Calculated properties

PBE0-D3(BJ)/SMD//B3LYP-D4 gives B–O bond scission via acidic hydrolysis with H$_{3}$O⁺(aq) in the B(OH)$_{2}$–OSi(OH)$_{3}$ cluster model of borosilicate glass (plus 6 explicit H2O, etchant conc. 1 M, proceeding associatively) (remark: this method missed its lab check; the change with temperature is unreliable; probably too high, as the hydronium must stay beside the bond) a log₁₀(k$_{TST}$/s⁻¹) per bond (80 °C, [etchant] = 1 M) of 3.5 and a log₁₀(k$_{TST}$/s⁻¹) per bond (160 °C, [etchant] = 1 M) of 3.3.
LC-ωPBE-D3(BJ)/SMD//B3LYP-D4 predicts that the aqueous-phase H$_{3}$O⁺-promoted hydrolysis of the Ge–O linkage in GeH$_{3}$-OH (plus 3 explicit H2O, etchant conc. 1 M, proceeding associatively) (remark: this method missed its lab check; the change with temperature is unreliable) has a log₁₀(k$_{TST}$/s⁻¹) per bond (80 °C, [etchant] = 1 M) of 6.2 and a log₁₀(k$_{TST}$/s⁻¹) per bond (160 °C, [etchant] = 1 M) of 6.0.
LC-ωPBE-D3(BJ)/SMD//B3LYP-D4 gives the aqueous cleavage of the Hf-O bond of Hf(OH)3-OZr(OH)3 (a cluster model of doped or mixed HfO2) by OH⁻ (3 further explicit waters, etchant at 1 mol/L, hydrolysis) (remark: this method missed its lab check; the change with temperature is unreliable; the metal has fewer neighbors than in many solids, so may react far more easily than its film; the metal may hold too few waters; ωB97M-V's barriers on metals are below measured ones; forms with a further bridge, which can be much lower, were left out) a log₁₀(k$_{TST}$/s⁻¹) per bond (80 °C, [etchant] = 1 M) of 3.4.
DLPNO-CCSD(T)/CBS//B3LYP-D4 plus ωB97M-V/SMD solvation predicts that the aqueous cleavage of the Si-O bond of Si(OSiH3)2F-OSiH3 (a cluster model of SiO2) by acid hydrolysis with H3O⁺ (3 further explicit waters, etchant at 1 mol/L, associative path) (remark: this method missed its lab check; the change with temperature is unreliable; probably too high, as the hydronium must stay beside the bond) has a log₁₀(k$_{TST}$/s⁻¹) per bond (80 °C, [etchant] = 1 M) of -4.3 and a log₁₀(k$_{TST}$/s⁻¹) per bond (160 °C, [etchant] = 1 M) of -3.2.
LC-ωPBE-D3(BJ)/SMD//B3LYP-D4 gives the aqueous cleavage of the Si-O bond of Si-OH at a corner of the cage Si4O6, whose other corners bear H (a cluster model of SiO2) by HF2⁻ (plus 3 explicit H2O, etchant conc. 1 M, proceeding associatively) (remark: this method missed its lab check; the change with temperature is unreliable) a log₁₀(k$_{TST}$/s⁻¹) per bond (80 °C, [etchant] = 1 M) of 5.8.
PBE0-D3(BJ)/SMD//B3LYP-D4 gives the aqueous cleavage of the Si-Si bond of Si(OH)3-Si(GeH3)3 (a cluster model of SiGe) by water (3 further explicit waters, in pure water, direct path with no adduct) (remark: this method missed its lab check; the change with temperature is unreliable) a log10(k$_{Eyring}$/s⁻¹) per bond at 80 °C in pure water of -0.4 and a log10(k$_{Eyring}$/s⁻¹) per bond at 160 °C in pure water of 0.4.
PBE0-D3(BJ)/SMD//B3LYP-D4 gives the aqueous oxidation of the Si-H bond of Si(GeH3)3-H (a cluster model of SiGe) by ClO⁻ (3 further explicit waters, etchant at 1 mol/L, multistep oxidation) (remark: this method missed its lab check; the change with temperature is unreliable; only the oxidant's O transfer was searched, and its Cl transfer may be much faster) a log₁₀(k$_{TST}$/s⁻¹) per bond (80 °C, [etchant] = 1 M) of -0.4.
LC-ωPBE-D3(BJ)/SMD//B3LYP-D4 predicts that H$_{3}$PO$_{4}$-induced Ga–O cleavage of Ga(OH)$_{2}$(H$_{2}$O)–OZn(OH)(H$_{2}$O)$_{2}$ in the aqueous phase (cluster representing an oxide of In, Ga, Zn or Sn, such as IGZO or ITO) (3 extra explicit H2O, [etchant] = 1 M, direct route, no adduct) (remark: this method missed its lab check; the change with temperature is unreliable; another path, with a much lower barrier, may be taken instead; the metal has fewer neighbors than in many solids, so may react far more easily than its film; the metal may hold too few waters; ωB97M-V's barriers on metals are below measured ones; forms with a further bridge, which can be much lower, were left out) has a log₁₀(k$_{TST}$/s⁻¹) per bond (80 °C, [etchant] = 1 M) of 6.7 and a log₁₀(k$_{TST}$/s⁻¹) per bond (160 °C, [etchant] = 1 M) of 7.8.
ωB97M-V/C-PCM//B3LYP-D4 gives the aqueous-phase hydrolysis of the Sc-N linkage by H$_{3}$O⁺ in the ScCl$_{2}$(H$_{2}$O)-NHSc(OH)$_{2}$(H$_{2}$O) cluster representing ScN (microsolvated by 3 additional H2O, c(etchant) = 1 mol/L, bond hydrolysis) (remark: this method missed its lab check; the change with temperature is unreliable; the metal has fewer neighbors than in many solids, so may react far more easily than its film; the metal may hold too few waters; ωB97M-V's barriers on metals are below measured ones; forms with a further bridge, which can be much lower, were left out) a log₁₀(k$_{TST}$/s⁻¹) per bond (80 °C, [etchant] = 1 M) of 1.9 and a log₁₀(k$_{TST}$/s⁻¹) per bond (160 °C, [etchant] = 1 M) of 3.7.
LC-ωPBE-D3(BJ)/SMD//B3LYP-D4 predicts that the aqueous cleavage of the B-O bond of B(OH)F-OSi(OH)3 (a cluster model of borosilicate glass) by F⁻ with NH4⁺ (associative mechanism, 3 additional explicit waters, preformed etchant complex at 1 mol/L) (remark: this method missed its lab check; the change with temperature is unreliable; rough, as its top isn't a saddle) has a log₁₀(k$_{TST}$/s⁻¹) per bond (80 °C, [preassociated etchant] = 1 M) of 0.6.
r2SCAN-D4/SMD//B3LYP-D4 predicts that the oxidation in water of the germanium–hydrogen bond of Ge(GeH$_{3}$)(OH)$_{2}$-H, a cluster representing germanium, by H$_{2}$O$_{2}$ (microsolvated by 3 additional H2O, c(etchant) = 1 mol/L, oxidation in multiple steps) (remark: this method missed its lab check; the change with temperature is unreliable; ωB97M-V's barriers for Ge and SiGe are far above those from measured etch rates) has a log₁₀(k$_{TST}$/s⁻¹) per bond (80 °C, [etchant] = 1 M) of -3.7.
ωB97M-V/C-PCM//B3LYP-D4 predicts that Si–O bond cleavage in Si(OSiH$_{3}$)F$_{2}$-OSiH$_{3}$ (a cluster model of SiO$_{2}$) by HF$_{2}$⁻ in aqueous solution (plus 6 explicit H2O, etchant conc. 1 M, proceeding associatively) (remark: this method missed its lab check; the change with temperature is unreliable) has a log₁₀(k$_{TST}$/s⁻¹) per bond (80 °C, [etchant] = 1 M) of 5.4.